{"formula": "Tl2ReBr6", "sg": "Fm-3m", "xc": "r2SCAN+rVV10 shifted to the HSE06 gap", "direct absorption coefficient at 589 nm [per μm]": 0.00, "photovoltaic efficiency limit of a 0.5 μm film from direct optical transitions [%]": 4.7}
{"formula": "cubic BiNdPd", "sg": "#216", "xc": "r2SCAN+rVV10 shifted to the HSE06 gap", "direct absorption coefficient at 589 nm [per μm]": 50, "photovoltaic efficiency limit of a 0.5 μm film from direct optical transitions [%]": 5.4}
{"formula": "Rb6SbO5Cl", "sg": "F-43m", "xc": "r2SCAN+rVV10 shifted to the HSE06 gap", "direct absorption coefficient at 589 nm [per μm]": 0.00, "photovoltaic efficiency limit of a 0.5 μm film from direct optical transitions [%]": 10.7}
{"formula": "LiCa2CoH6", "sg": "Fm-3m", "xc": "r2SCAN shifted to the HSE06 gap", "direct absorption coefficient at 589 nm [per μm]": 0.00, "photovoltaic efficiency limit of a 0.5 μm film from direct optical transitions [%]": 14.0}
{"formula": "cubic BiIrZr", "sg": "#216", "xc": "r2SCAN shifted to the HSE06 gap+SOC", "direct absorption coefficient at 589 nm [per μm]": 11, "photovoltaic efficiency limit of a 0.5 μm film from direct optical transitions [%]": 23.5}
{"formula": "ThNiSn", "sg": "F-43m", "xc": "r2SCAN shifted to the HSE06 gap+SOC", "direct absorption coefficient at 589 nm [per μm]": 54, "photovoltaic efficiency limit of a 0.5 μm film from direct optical transitions [%]": 3.3}
{"formula": "Er3Au3Sb4", "sg": "I-43d", "xc": "r2SCAN shifted to the HSE06 gap", "direct absorption coefficient at 589 nm [per μm]": 74, "photovoltaic efficiency limit of a 0.5 μm film from direct optical transitions [%]": 23.2}
{"formula": "cubic K2O6PbU", "sg": "#225", "xc": "r2SCAN shifted to the HSE06 gap+SOC", "direct absorption coefficient at 589 nm [per μm]": 0.00, "photovoltaic efficiency limit of a 0.5 μm film from direct optical transitions [%]": 6.4}
{"formula": "Pu2O3", "sg": "Ia-3", "xc": "r2SCAN shifted to the HSE06 gap", "direct absorption coefficient at 589 nm [per μm]": 32, "photovoltaic efficiency limit of a 0.5 μm film from direct optical transitions [%]": 30.8}
{"formula": "pyrite-type zinc disulfide", "xc": "r2SCAN shifted to the HSE06 gap", "direct absorption coefficient at 589 nm [per μm]": 0.00, "photovoltaic efficiency limit of a 0.5 μm film from direct optical transitions [%]": 2.4}
{"formula": "double perovskite Ba2HoO6Os", "xc": "r2SCAN shifted to the HSE06 gap", "direct absorption coefficient at 589 nm [per μm]": 0.00, "photovoltaic efficiency limit of a 0.5 μm film from direct optical transitions [%]": 6.2}
{"formula": "PbS2", "sg": "Pa-3", "xc": "r2SCAN shifted to the HSE06 gap+SOC", "direct absorption coefficient at 589 nm [per μm]": 19, "photovoltaic efficiency limit of a 0.5 μm film from direct optical transitions [%]": 28.4}